Computed values

Formula	Symmetry	Functional	Result
C$_{8}$Sr	Fddd, orthorhombic	r2SCAN	interband imaginary permittivity ε″ at 0.5 eV 27; interband imaginary permittivity ε″ at 0.75 eV 11; interband imaginary permittivity ε″ at 1 eV 7.4; interband imaginary permittivity ε″ at 1.25 eV 4.7; interband imaginary permittivity ε″ at 1.5 eV 4.5; interband imaginary permittivity ε″ at 2 eV 2.5
Ho$_{4}$Sb$_{3}$	I$\bar{4}$3d, cubic	r2SCAN+rVV10	interband imaginary permittivity ε″ at 3 eV 12; interband imaginary permittivity ε″ at 5 eV 11
B$_{2}$O$_{6}$Ra$_{2}$Yb	C2/m, monoclinic	r2SCAN	interband imaginary permittivity ε″ at 3 eV 0.45; interband imaginary permittivity ε″ at 5 eV 0.12
LaRh$_{6}$Sn$_{4}$	P$\bar{6}$m2, hexagonal	r2SCAN	interband imaginary permittivity ε″ at 0.5 eV 43; interband imaginary permittivity ε″ at 0.75 eV 41; interband imaginary permittivity ε″ at 1 eV 33; interband imaginary permittivity ε″ at 1.25 eV 32; interband imaginary permittivity ε″ at 1.5 eV 30; interband imaginary permittivity ε″ at 2 eV 21
GaNi$_{4}$Sc$_{5}$	P4/mmm, tetragonal	r2SCAN	interband imaginary permittivity ε″ at 0.5 eV 56; interband imaginary permittivity ε″ at 0.75 eV 27; interband imaginary permittivity ε″ at 1 eV 16; interband imaginary permittivity ε″ at 1.25 eV 13; interband imaginary permittivity ε″ at 1.5 eV 9.3; interband imaginary permittivity ε″ at 2 eV 10
GaTaV$_{2}$	P4/mmm, tetragonal	r2SCAN	interband imaginary permittivity ε″ at 0.5 eV 22; interband imaginary permittivity ε″ at 0.75 eV 36; interband imaginary permittivity ε″ at 1 eV 31; interband imaginary permittivity ε″ at 1.25 eV 30; interband imaginary permittivity ε″ at 1.5 eV 27; interband imaginary permittivity ε″ at 2 eV 27
GaPt$_{2}$Si$_{2}$	P6$_{3}$/mmc, hexagonal	r2SCAN	interband imaginary permittivity ε″ at 0.5 eV 47; interband imaginary permittivity ε″ at 0.75 eV 34; interband imaginary permittivity ε″ at 1 eV 25; interband imaginary permittivity ε″ at 1.25 eV 21; interband imaginary permittivity ε″ at 1.5 eV 13; interband imaginary permittivity ε″ at 2 eV 9.5
Au$_{2}$CuSr	R$\bar{3}$m, rhombohedral	r2SCAN	interband imaginary permittivity ε″ at 0.5 eV 18; interband imaginary permittivity ε″ at 0.75 eV 44; interband imaginary permittivity ε″ at 1 eV 39; interband imaginary permittivity ε″ at 1.25 eV 27; interband imaginary permittivity ε″ at 1.5 eV 22; interband imaginary permittivity ε″ at 2 eV 8.3
Ag$_{8}$Au$_{3}$	C2/m, monoclinic	r2SCAN	interband imaginary permittivity ε″ at 0.5 eV 77; interband imaginary permittivity ε″ at 0.75 eV 29; interband imaginary permittivity ε″ at 1 eV 11; interband imaginary permittivity ε″ at 1.25 eV 5.1; interband imaginary permittivity ε″ at 1.5 eV 2.9; interband imaginary permittivity ε″ at 2 eV 1.2
BaMg2IrIn	P4/mmm	r2SCAN	interband imaginary permittivity ε″ at 3 eV 14; interband imaginary permittivity ε″ at 5 eV 5.0
BLaNi$_{2}$	P6$_{2}$22, hexagonal	r2SCAN	interband imaginary permittivity ε″ at 3 eV 13; interband imaginary permittivity ε″ at 5 eV 7.0
ordered InTe$_{0.5}$Se$_{0.5}$	I4$_{1}$/amd, tetragonal	r2SCAN+rVV10	interband imaginary permittivity ε″ at 3 eV 24; interband imaginary permittivity ε″ at 5 eV 7.7
BaGa$_{4}$Pt	Cmcm, orthorhombic	r2SCAN	interband imaginary permittivity ε″ at 0.5 eV 89; interband imaginary permittivity ε″ at 0.75 eV 65; interband imaginary permittivity ε″ at 1 eV 45; interband imaginary permittivity ε″ at 1.25 eV 41; interband imaginary permittivity ε″ at 1.5 eV 33; interband imaginary permittivity ε″ at 2 eV 19
Mg$_{3}$PdSc$_{4}$	P4/mmm, tetragonal	r2SCAN	interband imaginary permittivity ε″ at 0.5 eV 62; interband imaginary permittivity ε″ at 0.75 eV 34; interband imaginary permittivity ε″ at 1 eV 21; interband imaginary permittivity ε″ at 1.25 eV 18; interband imaginary permittivity ε″ at 1.5 eV 18; interband imaginary permittivity ε″ at 2 eV 13
MnS$_{2}$	Fd$\bar{3}$m, cubic	r2SCAN	interband imaginary permittivity ε″ at 0.5 eV 1.5; interband imaginary permittivity ε″ at 0.75 eV 1.6; interband imaginary permittivity ε″ at 1 eV 4.7; interband imaginary permittivity ε″ at 1.25 eV 10; interband imaginary permittivity ε″ at 1.5 eV 20; interband imaginary permittivity ε″ at 2 eV 16
Sc8CuC4	I4/m	r2SCAN	interband imaginary permittivity ε″ at 3 eV 9.7; interband imaginary permittivity ε″ at 5 eV 7.1